r2SCAN gives a (010)-oriented SnRh₆Mg₅ surface (Cmmm, orthorhombic) (6.6 Å thick film) (remark: doubtful) a mean density of states in a window of roughly ±0.2 eV centred on E_F of 0.675 states/eV per atom. r2SCAN gives a (010)-oriented Pd₅PtGeSi₂ surface (Amm2, orthorhombic) (22.3 Å thick film) a mean density of states in a window of roughly ±0.2 eV centred on E_F of 0.205 states/eV per atom.